Compound, Space group, Case, Theory, Remark, Result
the reaction Cu(P(CH3)3)(Cp)* → Cu(Cp)* + P(CH3)3* on Al/Cu-terminated θ-CuAl2(101), -, -, r2SCAN+rVV10//rev-vdW-DF2, the same calculation in rev-vdW-DF2 missed its lab check, energy of the transition state relative to the gas-phase reactant -1.26 eV
"Y-doped wurtzite AlN with Y on 25% of cation sites, filling adjacent (0001) planes one after another", -, "zero stress, Al36Y12N48 supercell, homogeneous polarization switching via the layered hexagonal phase", DFT (r2SCAN), -, spontaneous polarization (half the charge switched along c) 120.4 μC/cm²
orthorhombic HfO2, Pca21, "carbon–scandium complex (C_O–Sc_Hf), lowest-energy structure taken separately for each charge", hybrid DFT (HSE06), not checked against measurements, "relaxation volume (charge +2, Fermi level at the valence band top) 4.8 Å³; relaxation volume (charge +2, Fermi level at the conduction band bottom) 7.6 Å³"
surface reaction SiHF3_ads → SiHF2_ads + F_ads on single-crystal Pt(111), -, -, optB88-vdW//rev-vdW-DF2, the same calculation in rev-vdW-DF2 missed its lab check; it probably has a faster way to split; DFT didn't follow the whole path; the top lies below the separated reactants or products, activation barrier from the adsorbed reactant 1.12 eV; energy of the transition state relative to the gas-phase reactant 0.82 eV